Simulation summary

Al2O3 in the amorphous state, one He atom, at the transition state in the bottleneck of one simulation cell, within a ring of 6 Al and 6 O, centered 1.7 Å from the nearest atom of the unperturbed glass, shortest contact He···O 2.06 Å | r²SCAN+rVV10 (remark: a learned potential made the glass) | highest harmonic frequency of the guest (host atoms fixed): 740 cm-1 | 2nd highest harmonic frequency of the guest (host atoms fixed): 520 cm-1
the reaction MoCp(CO)2(NO)(g) + 2 O2(g) → Mo(s) + 7 CO(g) + 5/2 H2(g) + 1/2 N2(g) | rev-vdW-DF2 (remark: this method missed its lab check, putting depositions too far uphill) | ΔE_rxn (electronic): -1.37 eV | ΔrG at 200 °C, pi = 1 bar for every gas: -7.06 eV | ΔrG at 300 °C, pi = 1 bar for every gas: -8.07 eV | ΔrG at 400 °C, pi = 1 bar for every gas: -9.08 eV
reaction TiCl4(g) + SiCl4(g) + 4 H2(g) → TiSi(s) + 8 HCl(g) | ωB97M-V with measured sublimation enthalpies and rev-vdW-DF2's formation energy of the solid (remark: this method missed its lab check) | change in enthalpy on reaction, ΔH, at 298 K: 5.15 eV
self-trapped holes (a peroxide at charge +2) in amorphous Ga-Zn oxide (Ga:Zn = 5:1), on atoms within a few Å of an O site at the top of the valence band, originally bonded to Zn at 1.89 Å, Ga at 1.90 Å, Zn at 1.95 Å, Fermi level at the conduction band minimum, against the perfect film | DD-PBE0 (remark: a learned potential made the glass; not checked against measurements, and a related check on crystals missed; one site in one model) | formation energy at charge +2: 6.15 eV
rock salt AlN with La on 8.33% of the cation sites, stress-free, one quasi-random Al44La4N48 cell | HSE06 on r²SCAN+rVV10 geometries (remark: the same calculation in r2SCAN+rVV10 missed its lab check) | energy above the wurtzite phase: 439.9 meV per formula unit
diamond cubic silicon in Fd-3m, nearest-neighbor C_Si–N_Si pair, minimum-energy configuration at every charge state | DD-r²SCAN | lowest principal elastic dipole moment at charge 0 (positive sign: defect expands the lattice): -30.9 eV | median of the three elastic dipole tensor eigenvalues for the defect with charge 0 (positive when the crystal tends to expand): -30.9 eV | maximum eigenvalue of the elastic dipole tensor Pij for q = 0 (positive = expansive): -3.6 eV
gas-phase ion-pair formation e⁻ + WO2(NEtMe)2 → WO(NEtMe)2⁺ + O⁻ + e⁻ | B2GP-PLYP-D3(BJ)//ωB97X-D3(BJ) (remark: not checked against measurements) | 0 K thermochemical limit for the reaction: 12.09 eV
InGaZnO4 in the amorphous state, O atom (bonded to 1 In and 2 Ga; 2.94 Å from the defect) at interstitial H (charge +1; as a hydroxyl; nearest metals Ga at 2.3 Å, In at 2.7 Å, In at 2.8 Å, Ga at 2.8 Å and In at 3.0 Å) | r2SCAN meta-GGA (remark: such values missed their lab check; a learned potential made the glass) | ¹⁷O QCC (C_Q): 5.78 MHz | quadrupolar asymmetry: 0.09
heavily germanium-doped GaN (P63mc, 2.78% of the nitrogen replaced, 1.2×10²¹ dopant atoms/cm³), neutral dopants in a periodic supercell, undoped r2SCAN lattice parameters | r2SCAN meta-GGA (remark: not checked against measurements) | average linear lattice strain if the cell were allowed to relax: 0.727 % | c-axis lattice strain upon cell relaxation: 0.965 % | lattice strain perpendicular to the c axis upon cell relaxation: 0.608 % | lattice strain Δa/a0 normalised by the number of dopant atoms per unit volume: 5.96 Å^3 | calculated strain-only band gap change ΔEg on doping: -0.158 eV
tetragonal (P42/nmc) HfO2 with uncompensated vacancies on 1.56% of the O sites, stress-free, Hf32O63 cell | HSE06 hybrid DFT (remark: not checked against measurements) | shortest edge length of the pseudo-cubic unit cell: 5.055 Å | length of the middle pseudocubic axis: 5.055 Å | longest edge of the pseudocubic cell: 5.183 Å
am-SiO2 with a surface OH concentration of 4.1 per nm², F atom (bonded to Hf; one of 4 alike) of intact adsorbed HfF4, adsorbed at a surface density of 0.69 × 10¹⁴ per cm² | PBEsol ΔSCF on r²SCAN+rVV10 geometries (remark: not checked against measurements; one small patch, and a learned potential made the glass; the surface is metastable, as it has a lower form) | F 1s XPS chemical shift referenced to the F atom bonded to Hf in the free HfF4 molecule: -2.06 eV
the gas-phase reaction CHCCCH → CHCCC + H | RPBE//PBE0-D3(BJ) | 298 K enthalpy of reaction: 506.1 kJ/mol